crystal; space group; functional; remark; energy of mixing ΔE_mix (reference states: Ta₂ZnBr₆ and Ta₂ZnCl₆, both in space group C2/m) [meV atom⁻¹]
Br₂Cl₄Ta₂Zn; C2/m; DFT-LDA; doubtful: it includes the strain energy of another functional's geometry; 12.64